First-principles data

With PBE, we obtain for AlTaO4 in P-4m2 (remark: doubtful: it includes the strain energy of another functional's geometry) an E$_{f}$ of -2.78 eV/atom.
Calculations on CoCu$_{3}$N in R3m with PBEsol yield a DOS within ~0.2 eV of E$_{F}$ of 0.729 states/eV per atom, an electron spin polarization in an energy window around E$_{F}$ of -16.03 % and a maximum local spin moment of 0.449 μ_B.
Calculations on CuFPPb in P4/mmm with PET-MAD-S 1.6 (machine-learned potential) yield a lowest q = 0 optical phonon frequency ν$_{opt}$ (minus sign if imaginary) of -81.97 1/cm.
Calculations on AlGa$_{3}$P$_{4}$ in P3m1 with HSE06@PBE yield a computed bandgap of 2.16 eV.
Calculations on LaO$_{6}$RbRu$_{2}$ in P4/mmm (cell parameters taken from KLaRu$_{2}$O$_{6}$) with PBE yield a net magnetization of 0.09 Bohr magnetons per atom.
Calculations on HfO$_{4}$Ti in Pc (ε$_{biax}$ = -0.8% in the (001) plane) with PET-OMat-S (machine-learned potential) (remark: without LO-TO splitting) yield a highest phonon wavenumber at q = 0 (without LO–TO splitting) of 767 1/cm.
With PBE, we obtain for HgS$_{2}$Zn in P6$_{3}$mc (at p = 1.5 GPa) a computed bandgap of 0.40 eV.
With MACE-MPA-0 (machine-learned potential), we obtain for Ag$_{2}$PbS$_{5}$Sn in P3m1 (remark: doubtful: it includes the strain energy of another functional's geometry) an E$_{f}$ of -0.13 eV/atom.
Calculations on AlBNP in P-6m2 with PBE+D3(BJ) yield a lattice constant a of 3.161 Å, a unit-cell edge length c of 6.477 Å, a density of 2.453 g/cm3, a mean nearest-neighbour (NN) spacing of 1.825 Å, a minimum first-shell coordination distance d$_{min}$ of P of 1.825 Å and a longest P–neighbour distance in the first coordination sphere of 1.825 Å.
With rev-vdW-DF2, we obtain for rutile-type O$_{2}$W (cell parameters taken from IrO$_{2}$) a DOS within ~0.2 eV of E$_{F}$ of 0.891 states/eV per atom.
Calculations on Ti in I4/mmm with PBEsol yield a DOS within ~0.2 eV of E$_{F}$ of 2.021 states/eV per atom and a mean magnitude of the group velocity on the Fermi surface of 3.062 10⁵ m/s.
Calculations on CuF$_{4}$Na$_{2}$ in P2$_{1}$/c with r2SCAN+D3(BJ) (remark: doubtful) yield a hole effective mass m$_{h}$* harmonically averaged over directions of 7.479 mₑ.